First-principles data

Task: estimate the r2SCAN result for an Ag atom occupying an Au lattice site (AgAu) (12-fold site) in BiAu₅Mg in No. 123 (1 in 20).
Answer: lattice constant a 4.063 Å, lattice constant c 8.607 Å, mean distance from the doped site to its 12 nearest neighbours 2.880 Å and change in volume per atom 0.029 %

Task: estimate the SG4 result for a neutral Y-on-Pb antisite defect (YPb) in Pb₃NiY₅ in No. 193 (36-atom cell).
Answer: density of states within about 0.4 eV of the Fermi level 0.826 states/eV per atom

Task: estimate the r2SCAN result for MoMnInScO₆ in No. 146.
Answer: formation energy -2.38 eV per atom

Task: estimate the PBEsol result for a Ge atom occupying an As lattice site (GeAs) (9-fold site) in MoHfAs in No. 157 (1 in 9).
Answer: density of states within about 0.4 eV of the Fermi level 0.536 states/eV per atom

Q: What does MS0 give for a (010) film of WPt2 (about 8 Å thick, with Au for the outermost Pt)?
A: The work function is 5.18 eV.

Q: What does PBEsol give for YLaNa₂S₄ in No. 10?
A: The mean distance from S to its 6 nearest neighbours is 2.864 Å.

Task: estimate the PBEsol+D3(BJ) result for a neutral Mg vacancy (VMg) (site 3 of 4) in CdMg₄Te₅ in No. 8 (30-atom cell).
Answer: net spin moment of the cell 1.989 μB and largest spin moment on one atom 0.423 μB

Q: What does WC give for a Mo atom occupying a Ti lattice site (MoTi) in Zn₃Ti₃N in No. 227 (1 in 12) (remark: doubtful: it includes the strain energy of another functional's geometry)?
A: The substitution energy is 0.89 eV.

Q: What does r2SCAN give for Ti2VC2 in C2/m?
A: The lattice constant a is 9.588 Å, the lattice constant b is 4.345 Å, the lattice constant c is 5.954 Å, the density is 4.926 g/cm³, the mean distance to the nearest neighbour is 2.020 Å and the β of the conventional cell is 111.9 °.

Q: What does r2SCAN give for a neutral As-on-Pt antisite (4-fold site) in BaPt2As2 in I4/mmm (30-atom cell)?
A: The mean outward shift of the defect site's first shell of neighbours is 0.263 Å and the largest shift of a host atom is 0.310 Å.

Task: estimate the PBEsol+D3(BJ) result for a Si atom occupying an O lattice site (SiO) in wurtzite beryllia (1 in 24).
Answer: net spin moment of the cell 2 μB and largest spin moment on one atom 0.324 μB

Task: estimate the r2SCAN result for Ni substituting for Cu (7-fold site) in SrCuBi in R3m (1 in 8).
Answer: lattice constant a 4.590 Å, lattice constant c 28.01 Å, mean distance from the doped site to its 7 nearest neighbours 2.917 Å and change in volume per atom -0.390 %

Q: What does r2SCAN give for the (110) surface of Y5GaAl4 in P4/mmm (5.0 Å film)?
A: The mean distance to the nearest neighbour is 3.095 Å, the distance between the film's outermost nuclei is 3.383 Å and the shortest distance between two atoms is 3.084 Å.

Task: estimate the r²SCAN+D3(BJ)-ATM result for a neutral Sc-on-Y antisite defect (ScY) (site 2 of 4) in ScY₄Se₇ in No. 8 (36-atom cell, from the pure elements) (remark: doubtful: it includes the strain energy of another functional's geometry).
Answer: formation energy 0.60 eV

Task: estimate the PBEsol result for the (100) surface of Ba2CaS3 in Immm (6.4 Å film).
Answer: ionization energy 3.57 eV

Q: What does rSCAN give for TlNO2 in P3121 (remark: doubtful)?
A: The hole mass (harmonic mean over directions) is 1.504 m_e.